Simulation summary

Within TASK on r²SCAN+rVV10 geometries, 2H-phase MoS2 (P63/mmc) with 3.12% Nb-for-Mo substitution (dopant concentration 5.8×10²⁰ cm⁻³) (bulk layered structure, periodically repeated neutral impurities, r2SCAN+rVV10 lattice of the pure host, spin-orbit coupling not included) (remark: not checked against measurements; the band edge that is followed isn't the host's outermost in this method) is found to have a calculated undoped host band gap of 1.225 eV.
F-43m BAs containing 5.7×10²⁰ cm⁻³ of Cd_B defects (1.56% of B sites) (without spin-orbit coupling, periodic arrangement of neutral dopant atoms, undoped bulk r2SCAN cell dimensions) was studied in TASK on r²SCAN geometries (remark: not checked against measurements), where its calculated undoped host band gap equals 1.574 eV.
Within TASK on r²SCAN geometries, In-doped ZnTe (F-43m, 6.25% of Zn sites substituted, 1.1×10²¹ cm⁻³) (ordered neutral dopants, r2SCAN+rVV10 lattice parameters of the pristine host, spin-orbit coupling neglected) (remark: not checked against measurements) is found to have a calculated undoped host band gap of 2.618 eV and a calculated energy gap between the highest occupied and lowest unoccupied bands of the doped cell on the k-point mesh of 0.238 eV.
ZnO:Ge (P63mc, [Ge] = 1.2×10²¹ cm⁻³, 2.78% of Zn sites) (periodic dopant array, charge state q = 0, cell fixed to the undoped r2SCAN lattice, local symmetry 3m, no SOC) was studied in TASK on r²SCAN geometries (remark: not checked against measurements), where its calculated undoped host band gap equals 2.069 eV.
Within TASK on r²SCAN geometries, diamond (Fd-3m) with 0.781% of the C atoms replaced by Sn (1.4×10²¹ cm⁻³) (without spin-orbit coupling, periodic arrangement of neutral dopant atoms, undoped bulk r2SCAN cell dimensions) (remark: not checked against measurements) is found to have a calculated undoped host band gap of 4.302 eV and a calculated energy gap between the highest occupied and lowest unoccupied bands of the doped cell on the k-point mesh of 3.899 eV.
Cd-doped BP (F-43m, 3.12% of B sites substituted, 1.3×10²¹ cm⁻³) (without spin-orbit coupling, periodic arrangement of neutral dopant atoms, undoped bulk r2SCAN cell dimensions) was studied in HSE06 on r²SCAN geometries (remark: not checked against measurements), where its calculated undoped host band gap equals 1.961 eV.
Sb_Mg-doped MgZnO2 (Pmc21) at 6.25% site fraction, 1.3×10²¹ Sb/cm³ (ordered (non-random) alloy, ordered array of neutral dopants, undoped-host r2SCAN cell, site point group Cs, SOC off) was studied in HSE06 on r²SCAN geometries (remark: not checked against measurements), where its calculated undoped host band gap equals 3.844 eV.
anatase TiO2 (I41/amd) doped with Zr on 1.56% of the Ti sites (4.6×10²⁰ cm⁻³) (without spin-orbit coupling, periodic arrangement of neutral dopant atoms, undoped bulk r2SCAN cell dimensions) was studied in r²SCAN (remark: not checked against measurements), where its calculated undoped host band gap equals 2.548 eV and its calculated energy gap between the highest occupied and lowest unoccupied bands of the doped cell on the k-point mesh equals 2.562 eV.
Within LAK on r²SCAN geometries, F-43m GaP containing 3.9×10²⁰ cm⁻³ of Te_P defects (1.56% of P sites) (without spin-orbit coupling, periodic arrangement of neutral dopant atoms, undoped bulk r2SCAN cell dimensions) (remark: not checked against measurements) is found to have a calculated undoped host band gap of 2.251 eV.
InSb (F-43m) with Be on 6.25% of the In sites (9.0×10²⁰ cm⁻³) (periodic array of neutral dopants, at the undoped r2SCAN+rVV10 lattice, no spin-orbit coupling) was studied in LAK on r²SCAN geometries (remark: not checked against measurements), where its calculated undoped host band gap equals 0.347 eV.
Within r²SCAN, C-doped cubic BN (F-43m) with 3.12% of the B sites substituted (2.7×10²¹ cm⁻³) (periodic dopant array, charge state q = 0, cell fixed to the undoped r2SCAN lattice, local symmetry 3m, no SOC) (remark: not checked against measurements) is found to have a calculated undoped host band gap of 4.990 eV.
F-43m GaAs containing 3.4×10²⁰ cm⁻³ of B_Ga defects (1.56% of Ga sites) (without spin-orbit coupling, periodic arrangement of neutral dopant atoms, undoped bulk r2SCAN cell dimensions) was studied in TASK on r²SCAN geometries (remark: not checked against measurements), where its calculated undoped host band gap equals 1.543 eV and its calculated energy gap between the highest occupied and lowest unoccupied bands of the doped cell on the k-point mesh equals 1.459 eV.
Within LAK on r²SCAN+rVV10 geometries, 2H-phase MoSe2 (P63/mmc) with 1% Te-for-Se substitution (dopant concentration 3.2×10²⁰ cm⁻³) (bulk layered structure, periodically repeated neutral impurities, r2SCAN+rVV10 lattice of the pure host, spin-orbit coupling not included) (remark: not checked against measurements) is found to have a calculated undoped host band gap of 1.063 eV and a calculated energy gap between the highest occupied and lowest unoccupied bands of the doped cell on the k-point mesh of 1.056 eV.